Calculated properties

Calculations on Fe_5/ML-WS2 (ML = monolayer) (energetically best mounded or standing shape) with r²SCAN+rVV10 yield a shortest Fe-Fe distance in the cluster of 2.30 Å, a min. distance to a surface sulfur atom of 2.27 Å, a cluster net charge from Bader analysis of 1.06 e, a net Hirshfeld spin moment of the cluster of 15.9 μB and a cluster/support interaction energy with the isolated cluster kept at its adsorbed geometry (positive for attraction) of 2.60 eV.